Computed values

Crystal & System & Method & Remark & W 4f7/2 binding energy shift relative to W bonded to 6 F in gas-phase WF$_6$, with the work function of the adsorbate-free surface added [eV] & Initial-state contribution to ΔCEBE(W 4f7/2) w.r.t. W bonded to 6 F in an isolated WF$_6$ molecule, with the work function φ of the adsorbate-free slab added [eV] & Screening contribution to the W 4f7/2 binding energy shift with respect to W bound to 6 F in gaseous WF$_6$, with the work function of the adsorbate-free surface added [eV] \\
\hline
p(2×1)-O/Mo(110) (0.5 ML, threefold hollow) & W atom (in F5W; bonded to 5 F, and to 2 O of the surface) of the adsorbed product of the step WF6 → WF5* + F*, adsorbed at a surface density of 0.89 × 10¹⁴ per cm² & r2SCAN ΔSCF on r2SCAN+rVV10 geometries & not checked against measurements; the product may have lower forms; less sure for a transition metal in a compound & -6.48 & -2.06 & -4.42 \\